Simulation summary

Crystal, Case, Functional, Remark, gas-phase electronic contribution to the activation free energy at 25 °C [kJ/mol], Contribution of implicit solvation to the free energy of activation at 25 °C [kJ/mol], Contribution of the zero-point energy change to the free energy of activation at 25 °C [kJ/mol], Thermal enthalpy contribution to ΔG‡ at 25 °C [kJ/mol], −TΔ‡S (25 °C) [kJ/mol]
aqueous Si etch reaction in which water assisted by NH2(CH2)2NH2 splits the Si-Si bond of the model cluster Si(SiH₃)₂(OH)-SiH₃, "1 M etchant, 3 more waters treated explicitly, associative channel", ωB97M-V/SMD//B3LYP-D4, this method missed its lab check, 51.9, -66.6, 2.9, -1.4, 57.8
"aqueous Si(CH₃)(OH)₂-NHSiH₃ + HF + H₃O⁺ reaction (Si–N cleavage, SiCN cluster model)", "with 3 extra water molecules treated explicitly, 1 mol L⁻¹ preassembled etchant, via an associative pathway", ωB97M-V/SMD//B3LYP-D4, this method missed its lab check; ωB97M-V's Si-N barriers are far below those from measured etch rates, -127.7, 79.7, 13.6, 0.0, 55.5
cleavage of the Si–O bond by the oxygen atom of NH₂OH in a SiF₃-OSi(OH)₃ cluster representing SiO₂ in water, "1 M etchant, 3 more waters treated explicitly, associative channel", ωB97M-V/SMD//B3LYP-D4, this method missed its lab check; a lower path may exist, 77.3, -31.1, -8.2, -3.3, 7.8
H₂O₂-mediated oxidation of the Ge–Ge bond of Ge(SiH₃)₂(OH)-GeH₃ (a molecular model of SiGe) in water, "etchant conc. 1 M, single-step oxidation, 3 added explicit H₂O", ωB97M-V/SMD//B3LYP-D4, "this method missed its lab check; B3LYP-D4 and ωB97M-V disagree, so the saddle may be misplaced; probably too high, as this functional overestimates saddles with a long O-O bond; ωB97M-V's barriers for Ge and SiGe are far above those from measured etch rates", 40.2, 67.2, 0.5, -1.0, 56.6
breaking of the Si-N bond by F⁻(aq) in silicon nitride modeled as the cluster Si(NH₂)₂(OH)-N(SiH₃)₂, "1 M etchant, 3 more waters treated explicitly, associative channel", ωB97M-V/SMD//B3LYP-D4, this method missed its lab check; ωB97M-V's Si-N barriers are far below those from measured etch rates, -72.1, 82.6, 13.5, -5.9, 68.7
aqueous oxidation of the Si-Si bond of Si(SiH3)(CH3)(OH)-SiH3 (a cluster model of silicon with carbon) by HO2⁻, "microsolvated by 3 additional H2O, c(etchant) = 1 mol/L, oxidation in multiple steps", ωB97M-V/SMD//B3LYP-D4, this method missed its lab check, 27.8, 0.6, 1.1, -3.0, 9.1
"aq. HO₂⁻ oxidation of Ge(SiH₃)(OH)₂-SiH₃ (Ge-Si bond, cluster model for SiGe)", "microsolvated by 3 additional H2O, c(etchant) = 1 mol/L, oxidation in multiple steps", ωB97M-V/SMD//B3LYP-D4, "this method missed its lab check; another path, with a much lower barrier, may be taken instead; ωB97M-V's barriers for Ge and SiGe are far above those from measured etch rates", 53.1, -9.5, -4.8, 0.1, 1.1
aqueous cleavage of the B-O bond of B(OH)2-OSi(OH)3 (a cluster model of borosilicate glass) by water (helped by acetic acid), "1 M etchant, 3 more waters treated explicitly, associative channel", ωB97M-V/SMD//B3LYP-D4, this method missed its lab check, -30.9, 9.1, 8.8, -4.0, 63.7
Si–Si scission by aqueous HF/CH3COOH in SiH(SiH₃)₂-SiH₃ (Si cluster model), "with 3 extra water molecules treated explicitly, 1 mol L⁻¹ preassembled etchant, via an associative pathway", ωB97M-V/SMD//B3LYP-D4, this method missed its lab check, 104.3, -28.7, -5.0, 2.0, 51.9
aqueous-phase acidic hydrolysis of the silicon–nitrogen bond by H₃O⁺ in silicon nitride modeled as the Si(NH₂)F₂-N(SiH₃)₂ cluster, "1 M etchant, 3 more waters treated explicitly, associative channel", ωB97M-V/SMD//B3LYP-D4, this method missed its lab check; ωB97M-V's Si-N barriers are far below those from measured etch rates, -71.0, 33.9, 15.3, -2.6, 60.4
"aqueous cleavage of the Si-C bond of Si(OH)3-C2H5 (a cluster model of a low-k film, as made or after a plasma) by OH⁻", "1 M etchant, 3 more waters treated explicitly, associative channel", ωB97M-V/SMD//B3LYP-D4, this method missed its lab check, 109.3, 34.6, -9.3, -1.2, 3.9
the aqueous oxidation of the Ge-H bond of GeH(GeH3)(OH)-H (a cluster model of germanium) by HO2⁻, "3 further explicit waters, etchant at 1 mol/L, multistep oxidation", ωB97M-V/SMD//B3LYP-D4, "this method missed its lab check; probably too high, as this functional overestimates saddles with a long O-O bond; ωB97M-V's barriers for Ge and SiGe are far above those from measured etch rates", -5.1, 68.3, -0.2, 2.5, 46.7
the aqueous cleavage of the Si-Si bond of Si(SiH3)F2-SiH3 (a cluster model of silicon) by NH3, "3 further explicit waters, etchant at 1 mol/L, associative path", ωB97M-V/SMD//B3LYP-D4, this method missed its lab check, 76.5, 31.3, -3.7, -3.1, 6.6
Si-Sn bond oxidation in SiGeSn (modeled as a SiH₃-SnH₃ cluster) by peracetic acid (PAA) in aqueous solution, "etchant conc. 1 M, single-step oxidation, 3 added explicit H₂O", ωB97M-V/SMD//B3LYP-D4, this method missed its lab check, 101.2, -45.7, 0.3, -1.9, 53.1
the aqueous cleavage of the Si-O bond of Si(SiH3)3-OH (a cluster model of silicon) by F⁻, "3 further explicit waters, etchant at 1 mol/L, associative path", ωB97M-V/SMD//B3LYP-D4, this method missed its lab check, -58.5, 78.2, 0.1, -4.2, 64.0
"aqueous GeCl(OH)₂-OGeH₃ + HF + H₃O⁺ reaction (Ge–O cleavage, GeO₂ cluster model)", "with 3 extra water molecules treated explicitly, 1 mol L⁻¹ preassembled etchant, via an associative pathway", ωB97M-V/SMD//B3LYP-D4, this method missed its lab check, -37.7, 1.0, 15.0, -2.8, 62.2